{"compound": "MnRh4Al3", "space_group": "Pmmm", "method": "DFT (r2SCAN)", "energy of the lowest-lying plasmon [eV]": 18.45, "width of the hyperbolic frequency range [eV]": 0.00}
{"compound": "FeMn3O8Rb", "space_group": "No. 8", "method": "DFT (r2SCAN)", "AFM–PM transition temperature T_N [K]": 125, "mean-field ordering temperature [K]": 289, "θ_CW [K]": -282, "total magnon bandwidth W_mag [meV]": 63, "maximum magnon velocity v_max [km/s]": 12, "lowest magnon propagation speed [km/s]": 2.3}
{"compound": "h-BN", "system": "aluminum interstitial", "method": "hybrid DFT (HSE06)", "remark": "further charges may be stable", "(3+/+) thermodynamic transition level above the valence band edge [eV]": 1.61, "(3+/+) thermodynamic transition level below the conduction band edge [eV]": 3.91, "(+/0) thermodynamic transition level above the valence band edge [eV]": 4.14, "(+/0) thermodynamic transition level below the conduction band edge [eV]": 1.38, "(0/-) thermodynamic transition level above the valence band edge [eV]": 4.70, "(0/-) thermodynamic transition level below the conduction band edge [eV]": 0.82}
{"compound": "NbN contact to ZnSe (001)", "method": "DFT (r2SCAN)", "interface energy per unit area [J/m²]": 0.91}
{"compound": "Au2Ca5Pd", "space_group": "No. 55", "method": "DFT (r2SCAN)", "magnitude of e²qQ/h at the Au site [MHz]": 79.9, "maximum gold nuclear quadrupole resonance (NQR) frequency [MHz]": 40.6}
{"compound": "Al2As4Eu3", "space_group": "No. 15", "method": "r2SCAN+U", "θ_CW [K]": 16}
{"compound": "NbRu5V6", "space_group": "No. 65", "method": "DFT (r2SCAN)", "Curie point [K]": 98, "mean-field ordering temperature [K]": 106, "θ_CW [K]": 106}
{"compound": "IrPtTi2", "space_group": "No. 123", "system": "Ir-193 Mossbauer data", "method": "DFT (r2SCAN)", "nuclear quadrupole splitting of Ir [mm/s]": 0.77, "EFG V_zz (Ir) [×10²¹ V/m²]": 5.00, "electric field gradient asymmetry η at the iridium nucleus": 0.00}